When CoPd2PtSe6 (R-3) is calculated with r²SCAN+rVV10, the mean atomic volume is 19.1 A^3/atom. We ran r2SCAN on a (11-20)-oriented surface of RuCo2Ag (P3m1) (5.3 Å film) and found that its magnetic moment per atom is 1.33 Bohr magnetons per atom. We ran PBEsol+DMFT on the Ge_Si defect (site 2 of 3) in YFe6Si6 (P6/mmm) (1 in 18) and found that its largest persistent d-electron local moment in the paramagnet is 1.004 Bohr magnetons and its largest instantaneous d-electron local moment is 1.935 Bohr magnetons. We ran PET-OMat-S (machine-learned potential) on a (0001)-oriented surface of Fe2Co3 (R-3m) (10.1 Å film) (remark: not the ground state) and found that its surface energy per unit area is 2.35 J/m^2. We ran PET-OMat-S (machine-learned potential) on a neutral Cu vacancy (5-fold site) in Sr2MgCu3As4 (P-4m2) (40-atom cell, from the pure elements) and found that its ΔE_f is 0.28 eV. When Ti3FeN (Cmcm) is calculated with r2SCAN, the mean atomic volume is 12.5 A^3/atom. We ran PBEsol on the (11-20) surface of TlCoBiCl6 (P312) (10.0 Å film) and found that its ionisation energy is 5.54 eV. When ScAgZn4 (P63mc) is calculated with PET-OMat-S (machine-learned potential), the incompressibility is 79 GPa. We ran PBEsol+D3 on a (001)-oriented surface of KCuS (Pnma) (12.4 Å film) and found that its ionisation energy is 3.61 eV. We ran HSE06 on the H_i^{0} defect in Mn2Zn5Ga (Pbam) (32-atom cell, from the pure elements) (remark: doubtful: it includes the strain energy of another functional's geometry) and found that its ΔE_f is 0.85 eV. When the (010) surface of Ga3NP2 (Imm2) (10.9 Å film) is calculated with PBEsol+D3(BJ), the electron affinity is 4.85 eV. When a (110)-oriented surface of La2ZnIn (P4/mmm) (10.6 Å film) is calculated with HSE06 (remark: doubtful: the cells may differ in a second way, such as a distortion that only some of them made, so their differences needn't come from the stated change), the DOS near E_F (about ±0.2 eV) is 0.644 states/eV per atom. When Rb3RhH6 (Fm-3m) is calculated with PET-OMat-S+D3(BJ) (machine-learned potential) (remark: without LO-TO splitting), the highest Γ-point phonon frequency is 1906 cm^-1. We ran HSE06 on the Nb_i^{0} defect in Y2TaNbSi2 (P-4m2) (24-atom cell, from the pure elements) (remark: doubtful: it includes the strain energy of another functional's geometry) and found that its ΔE_f is 4.53 eV. When the (110) surface of CaIrO3 (Cmcm) (6.0 Å film) is calculated with HSE06 (remark: doubtful), the electron affinity is 4.56 eV. We ran r2SCAN on the Ru_V^{0} defect in VRu3Si2 (P4/mmm) (24-atom cell) and found that its DOS near E_F (about ±0.4 eV) is 0.336 states/eV per atom, its spin polarization P close to the Fermi level is 13.96 %, its net magnetic moment of the simulation cell (spin only) is 1.533 Bohr magnetons and its maximum local spin moment is 0.861 Bohr magnetons.